O on N's site next to Sc on Al's site in wurtzite AlN (space group P63mc) (charge 0, spin 1/2, about C1 symmetry, nucleus: Al with 3 N at 1.89 to 1.92 Å and 1 O at 1.96 Å, 2.94 Å from the atom with the most spin) was studied in PBEsol on HSE06 geometries (remark: the isotropic part lacks core polarization), where its isotropic ²⁷Al hyperfine coupling a equals 122 MHz and its axial ²⁷Al hyperfine coupling b (A∥ = a + 2b) equals 13.2 MHz.
Within DD-PBE0 on HSE06 geometries, C on Al's site next to Si on Al's site in α-Al2O3 (space group R-3c) (charge +1, spin 1/2, about C3 symmetry, nucleus: Al with 6 O at 1.80 to 2.14 Å, 3.12 Å from the atom with the most spin, mean of 3 alike) (remark: the isotropic part lacks core polarization) is found to have an isotropic ²⁷Al hyperfine coupling a of 14.5 MHz and an axial ²⁷Al hyperfine coupling b (A∥ = a + 2b) of 1.44 MHz.